Sc$_{4}$CoPd intermetallic (No. 15) | r²SCAN | Sc–Co nearest-neighbor distance: 2.60 Å | Sc–Pd nearest-neighbor distance: 2.82 Å
LiSrRuF$_{6}$ (lithium strontium ruthenium fluoride) (No. 149) | r²SCAN | formation energy: -2.94 eV per atom
Gd$_{5}$O$_{4}$(SeO$_{3}$)$_{2}$Br$_{3}$ (No. 12) | r²SCAN | elastic tensor component C$_{11}$: 150 GPa | elastic tensor component C$_{12}$: 68.1 GPa | elastic tensor component C$_{13}$: 26.2 GPa | elastic tensor component C$_{22}$: 154 GPa | elastic tensor component C$_{23}$: 21.4 GPa | elastic tensor component C$_{33}$: 78.9 GPa
Bi(SO$_{4}$)F (No. 12) | r²SCAN | Bader volume averaged over Bi sites: 16.6 Å3 | Bader volume averaged over S sites: 3.6 Å3 | Bader volume averaged over O sites: 15.8 Å3 | Bader volume averaged over F sites: 15.4 Å3
Au$_{5}$SnSi (gold tin silicide) (No. 123) | r²SCAN | n(Au 5d) per atom summed over filled states: 9.7 | occupied Au 5d band centre relative to E$_{F}$: -4.91 eV | n(Sn 5s) per atom summed over filled states: 1.7 | occupied Sn 5s band centre relative to E$_{F}$: -7.19 eV | n(Sn 5p) per atom summed over filled states: 2.9 | occupied Sn 5p band centre relative to E$_{F}$: -3.98 eV
Ba2YGaS5 (P-1) | r2SCAN+rVV10 | m$_{e}$* (DOS): 0.65 m₀ | 300 K effective density of conduction-band states N$_{C}$: 1.3e+19 cm^-3 | spacing of the two lowest CBs: 0.91 eV | hole effective mass m$_{p}$*: 0.99 m₀ | hole density-of-states effective mass: 1.3 m₀ | effective density of states in the valence band at room temperature: 3.7e+19 cm^-3
Rh2NbIn (Fm-3m) | r²SCAN | 400–700 nm absorption cross section per volume of a sphere in water in the small-particle limit: 7.0 μm²/μm³ | 700–1350 nm absorption cross section per volume of a sphere in water in the small-particle limit: 5.5 μm²/μm³
KNi(CO$_{3}$)$_{2}$ (No. 148) | r2SCAN+U | unscreened free-carrier plasma energy ħω_p: 1.37 eV | lowest of the three principal unscreened plasma energies: 0.10 eV | energy of the lowest plasmon mode: 0.97 eV | width Δ(ħω) of the transparency band above the plasmon: 0.09 eV | solar absorptance of an opaque sample: 88 % | daylight transmittance of a 10 nm film: 92 %
Sc5Zn4Al (P4/mmm) | r²SCAN | net magnetization: 0.00 Bohr magnetons per atom
CoPdAu intermetallic (No. 129) | r2SCAN + SOC | MAE density: 1.05 MJ/m³ | magnetic anisotropy ΔE: 0.29 meV per magnetic atom | anisotropy field B$_{a}$: 4.5 T | hardness parameter κ: 1.97 | upper limit of the energy product: 68 kJ/m³ | total spin magnetisation (μ₀M_spin): 0.58 T
Ca$_{2}$Pt$_{3}$Si (calcium platinum silicide) (No. 166) | r²SCAN | average QTAIM charge of Ca: 1.38 e | average QTAIM charge of Pt: -1.07 e | average QTAIM charge of Si: 0.47 e
Er$_{4}$Ni$_{2}$InGe$_{4}$ (erbium nickel indium germanide) (No. 12) | r²SCAN | In quadrupolar coupling magnitude: 141 MHz | highest ν$_{NQR}$(In): 23.1 MHz